DFT results

When Cr6InLu3O24 (C2) is calculated with HSE06 hybrid DFT, the theoretical bandgap is 3.32 eV. When W2Sc5O12 (C2/m) is calculated with PBE0, the theoretical bandgap is 2.22 eV. We ran HSE06 hybrid DFT on Na3AlTe3 (Pnma) and found that its theoretical bandgap is 1.89 eV. We ran r²SCAN+U on Cr3Al4MnO12 (P-1) and found that its theoretical bandgap is 1.23 eV. When CaK4F6 (R-3c) is calculated with r2SCAN meta-GGA, the theoretical bandgap is 7.09 eV. We ran r²SCAN+rVV10 on indium titanate (Cmcm) and found that its theoretical bandgap is 3.16 eV. When UY7Tl4Cl28 (P1) is calculated with HSE06 hybrid DFT, the theoretical bandgap is 2.51 eV. When AuW2Ta (P4/nmm) is calculated with r2SCAN meta-GGA, the theoretical bandgap is 0.00 eV. When Sn2GeO6 (Pbcn) is calculated with HSE06 hybrid DFT, the theoretical bandgap is 3.39 eV. When LaYO2 (R-3m) is calculated with DFT (PBEsol), the theoretical bandgap is 0.00 eV. When BeAg2O4 (P4/nmm) is calculated with DD-r²SCANH with spin-orbit coupling, the theoretical bandgap is 1.82 eV. When Ca2CsNH2 (P-3m1) is calculated with G0W0 with spin-orbit coupling, the theoretical bandgap is 1.85 eV.